DFT results

SrPd6Si4 (P-6m2), neutral O_i defect, 33-site supercell, all Δμ = 0 relative to the elemental phases / MACE-MPA-0 (machine-learned potential) / formation energy -2.10 eV
Cd5STeSe3 (Pm) / PET-OMat-S (machine-learned potential) / shear modulus (Hill average) 15.31 GPa / Young's modulus (Hill average) 41.08 GPa / highest zone-centre vibration of the computed cell 255.2 cm⁻¹ / energy of mixing from Cd5STe4 and Cd5SSe4 in the Cm structure 5.929 meV/atom / Poisson's ratio (Hill average) 0.342 / longitudinal speed of sound in a polycrystal 3.484 km/s
BaZn2Ga6 (P4/mmm), Al substituting for Ga (10-fold site), 1 in 24 / r²SCAN / substitution energy -0.13 eV
TaRuFeAl (F-43m), Os_Fe defect, 1/8 substitution / HSE / calculated widest gap near the Fermi level 1.065 eV / calculated gap between filled and empty levels 1.065 eV
HfNb2P (Cmcm) / r²SCAN / formation energy -0.85 eV per atom
Ba2HgAsSb(010) surface (P21/m), 14.1 Å slab / GGA-PBEsol / electron affinity 3.10 eV
La2NiTiO6 (R-3) / GGA-PBEsol (remark: not the ground state) / formation energy -2.91 eV per atom
MoAl4 (Cm), Ga_Al defect (site 6 of 7), 1/24 substitution / DFT-LDA (remark: doubtful: it includes the strain energy of another functional's geometry) / substitution energy 0.01 eV
Cu2InSn(001) surface (Pmmn), 21.3 Å slab / HSE / density of states within about 0.2 eV of the Fermi level 0.305 states/eV per atom
Ag8PdZnAl2 (I4mm), distant dopant pair / HSE (remark: doubtful: it includes the strain energy of another functional's geometry) / interaction energy of the pair (negative for attraction) 0.156 eV
ordered Ta0.5Nb0.5Au(010) surface (Cmm2), 4.2 Å slab / GGA-PBEsol / surface energy 1.87 J/m²
HgPH3 (P21/m) / HSE / calculated smallest direct gap 2.743 eV / median energy of the optical transitions 5.080 eV